We ran DFT-r2SCAN on MgTiRhGa (F-43m) and found that its peak electromechanical coupling k² of the shear thickness mode is 1.2 %, its highest e_31,f under substrate clamping is 0.64 C/m2 and its maximum piezoelectric energy-harvesting figure of merit (FOM) is 1.2 GPa.
When LiBaAs (P-6m2) is calculated with r2SCAN+rVV10 and r2SCAN, the peak electromechanical coupling k² of the shear thickness mode is 2.5 %, the highest e_31,f under substrate clamping is 0.38 C/m2 and the maximum piezoelectric energy-harvesting figure of merit (FOM) is 1.2 GPa.